Compound & System & Method & Quadrupole coupling eQVzz/h of ¹⁷O [MHz] & Net spin on the atom (in its Voronoi cell) [electrons] \\
\hline
monoclinic HfO₂ & vanadium on the hafnium site, charge 0, spin 1/2, about C1 symmetry, nucleus: O with 1 V at 2.08 Å and 3 Hf at 2.15 to 2.25 Å, 2.08 Å from the atom with the most spin & r2SCAN on HSE06 geometries & -1.89 & -0.005 \\